First-principles data

When the ScRh6Ga5(010) surface [Cmmm] (12.8-Å-thick slab) is calculated with r²SCAN, the density of states within about 0.2 eV of the Fermi level is 0.366 states/eV per atom.

When the (110) surface of ZrPtIn [F-43m] (11.2 Å film) is calculated with r²SCAN, the density of states within about 0.2 eV of the Fermi level is 1.052 states/eV per atom.

We ran GGA-PBEsol on SrAgZnSi2 [I-4m2] and found that its density of states within about 0.2 eV of the Fermi level is 0.232 states/eV per atom, its shear modulus (Hill average) is 52.29 GPa, its Young's modulus (Hill average) is 128.6 GPa, its elastic constant C11 is 143.2 GPa, its elastic constant C12 is 35.13 GPa and its elastic constant C13 is 50.79 GPa.

When the ordered Ga0.4Al0.6(10-11) surface [R-3m] (10.0-Å-thick slab) is calculated with r²SCAN+SOC, the density of states within about 0.2 eV of the Fermi level is 0.387 states/eV per atom.

When Ta2MoFe [Fm-3m] is calculated with GGA-PBEsol, the density of states within about 0.2 eV of the Fermi level is 0.496 states/eV per atom, the shear modulus (Hill average) is 115.8 GPa, the Young's modulus (Hill average) is 300.8 GPa, the elastic constant C11 is 460.5 GPa, the elastic constant C12 is 142.2 GPa and the elastic constant C44 is 93.48 GPa.

We ran HSE12s on the Ca2Ir2InSn3(010) surface [Cm] (10.8-Å-thick slab) and found that its density of states within about 0.2 eV of the Fermi level is 0.484 states/eV per atom.

We ran r²SCAN on Ta3Al [Cmcm] and found that its density of states within about 0.2 eV of the Fermi level is 0.439 states/eV per atom.

When the AuAgSn2(001) surface [P21/m] (14.1-Å-thick slab) is calculated with vdW-DF (remark: doubtful), the density of states within about 0.2 eV of the Fermi level is 0.370 states/eV per atom.

We ran GGA-PBEsol on a thin (11-20)-oriented layer of HgBiAs (approx. thickness 8 Å, In instead of the outermost Hg) and found that its density of states within about 0.2 eV of the Fermi level is 0.250 states/eV per atom.

We ran r²SCAN+D3(BJ)+SOC on InGeTe3 [P21/m] and found that its density of states within about 0.2 eV of the Fermi level is 0.337 states/eV per atom.

When the Mn3Ge(10-11) surface [P63/mmc] (9.0-Å-thick slab) is calculated with r²SCAN, the density of states within about 0.2 eV of the Fermi level is 0.722 states/eV per atom, the spin polarisation near the Fermi level is -38.06 % and the largest spin moment on one atom is 4.087 μB.

We ran mBEEF on TaIr [I41/amd] and found that its density of states within about 0.2 eV of the Fermi level is 0.532 states/eV per atom and its mean Fermi velocity is 4.987 10⁵ m/s.

When the SrAuIn(100) surface [Pnma] (3.8-Å-thick slab) is calculated with r²SCAN, the density of states within about 0.2 eV of the Fermi level is 0.811 states/eV per atom.

We ran HSE06 on the RhCu4Zn5(110) surface [P4/mmm] (8.3-Å-thick slab) and found that its density of states within about 0.2 eV of the Fermi level is 0.293 states/eV per atom.

We ran LDA on Rh2PdZn3 [P4/mmm] and found that its density of states within about 0.2 eV of the Fermi level is 0.429 states/eV per atom.

We ran rMS-RPBEl on the CaMgAuIn(110) surface [C2/m] (12.4-Å-thick slab) and found that its density of states within about 0.2 eV of the Fermi level is 0.534 states/eV per atom.